Calculated properties

Q: What does r2SCAN give for AuCeGe [P63/mmc]?
A: The Ce 5d electron count per atom (filled states) is 2.0, the centroid of the occupied Ce 5d PDOS (E_F = 0) is -2.94 eV, the Ce 4f electron count per atom (filled states) is 1.2, the centroid of the occupied Ce 4f PDOS (E_F = 0) is -0.51 eV, the Au 5d electron count per atom (filled states) is 9.5 and the centroid of the occupied Au 5d PDOS (E_F = 0) is -5.37 eV.

Q: What does r²SCAN+rVV10 give for C5H12ClGaO [P21/c]?
A: The C 2p electron count per atom (filled states) is 3.2, the normalized first moment of the occupied C 2p projected density of states about the VBM is -3.52 eV, the O 2p electron count per atom (filled states) is 4.7, the normalized first moment of the occupied O 2p projected density of states about the VBM is -3.11 eV, the Cl 3p electron count per atom (filled states) is 5.5 and the normalized first moment of the occupied Cl 3p projected density of states about the VBM is -1.27 eV.